RbGdTiO4 [#113]
functional: HSE06
calculated band gap: 3.97 eV

LiIrPt3Zn3 (01-12) surface [#166]
functional: r²SCAN
surface formation energy: 1.89 J/m^2

NdCo2Al [#12]
functional: r²SCAN
remark: 4f moments left out
site magnetic moment (max.): 1.78 μ_B
μ0M: 0.00 T
absolute spin polarisation at the Fermi level: 0.00 %
energy of the lowest non-ferromagnetic order relative to the ferromagnetic state: -17 meV per magnetic atom

GdAg15Hg8CdGe7Te16Se16 [#1]
functional: r2SCAN+rVV10
G: 11 GPa
elastic modulus (E): 31 GPa

niobium pentoxide (Nb2O5) [#62]
functional: r²SCAN
mass density: 3.86 g/cm3
energy of cohesion: 6.67 eV/atom
experimental value: Nb2O5 (phase not stated): density 4.47 g/cm³, cohesive energy 6.79 eV per atom

TiBeSi [Pnma], (210) surface
functional: r²SCAN
surface formation energy: 2.00 J/m^2

Pr2TiN3 [#15]
functional: r²SCAN
compression modulus: 135 GPa

V2O5 [C2/m]
functional: r2SCAN+D4
heat of formation: -2.46 eV/atom
experimental value: V2O5 (Pmmn): formation enthalpy -370.6 kcal/mol, or -2.296 eV/atom (298.15 K)

spinel cadmium indium sulfide (311) surface, slab: large
functional: the study of adsorption in HSE06+D4 (starting from r2SCAN+rVV10's structures)
H* adsorption energy ΔE_ads (hybrid DFT, HSE06+D4): -0.91 eV

scandium oxyiodide (ScOI) [#14]
functional: HSE06
calculated lowest direct bandgap: 3.25 eV
calculated fundamental gap including spin–orbit effects: 3.07 eV
mass density: 4.19 g/cm3
E_compound − E_competing phases: -11 meV per atom

VAlB4 [#63], interstitial H
functional: r²SCAN
remark: in a cell of 24 atoms
binding energy of an extra hydrogen atom to the host lattice: -2.01 eV
effective volume of one added hydrogen atom: 2.9 Å^3

Li2Al2GeTe6 [C2]
functional: DD-RSH-CAM with spin-orbit coupling
calculated energy by which the lowest direct gap exceeds the band gap with the DD-RSH-CAM functional: 0.31 eV

Cr3SnC6SbTe2 [#156]
functional: r2SCAN, from the Fermi surface
mean plasma energy ħω_p: 2.92 eV

hexagonal Mn5Si3 (0001) surface
functional: r²SCAN
remark: on (0001), next to Mn
r2SCAN E_act for NH3_ads dissociation: 1.17 eV
r2SCAN TS energy for NH3 dissociation relative to the gas-phase molecule and clean surface: -0.05 eV
dissociative chemisorption energy of NH3 with fragments on neighbouring sites at the r²SCAN level: -0.79 eV

BaLaHOF2 [#166]
functional: r2SCAN+rVV10
cell volume per atom: 17.4 Å3/atom

SrLaSnSbO7 [Imma], ion: O, by: vacancy, directions: 1
functional: r2SCAN (on a learned potential's structures, which DFT didn't relax again where its forces were small, with any size correction from that potential's own relaxations)
remark: here with no correction for the supercell's size
O vacancy migration barrier along the lowest-energy path: 1.66 eV

lithium gallate (LiGaO2) [#141]
functional: r2SCAN+rVV10
G: 104 GPa
elastic modulus (E): 255 GPa

MgHfAs2 [R-3m], (10-14) surface
functional: PBEsol
work function Φ: 4.53 eV

La2NdO4 [#156]
functional: r²SCAN
heat of formation: -3.32 eV/atom

BeZnAsI [#33]
functional: HSE06
calculated band gap: 2.99 eV

β-strontium orthosilicate
functional: HSE06
calculated band gap: 6.44 eV

La7YO12 [#156]
functional: HSE06
heat of formation: -3.52 eV/atom

Li2YPt3 [#191], neutral vacant Pt site, in the platinum-rich limit
functional: r²SCAN
ΔEf: 2.16 eV

TlScO2 [R-3m], (10-17) surface
functional: r2SCAN+rVV10
remark: perhaps lowered by a distortion
surface formation energy: 0.50 J/m^2

Li4CdSi2Te3Se4 [#5]
functional: r2SCAN+rVV10
heat of formation: -0.82 eV/atom

Ti4Pt2CN2 [#164]
functional: r²SCAN
heat of formation: -1.32 eV/atom

potassium bismuthate (KBiO3) [#182]
functional: HSE06
calculated lowest direct bandgap: 2.83 eV
mass density: 5.73 g/cm3

BaAc9Ge2Se8 [#129]
functional: r²SCAN
net spin moment: 0.00 μB per atom

Rb5AuSe2 [#140]
functional: DD-r2SCANH with spin-orbit coupling
calculated band gap: 1.39 eV

Sr5Zr3F22 [#18]
functional: r²SCAN
heat of formation: -4.19 eV/atom

CsLi3MgTe3 [#67]
functional: r2SCAN+rVV10
net spin moment: 0.00 μB per atom

Ca3Pd12Ag [#229]
functional: BEEF-vdW
heat of formation: -0.41 eV/atom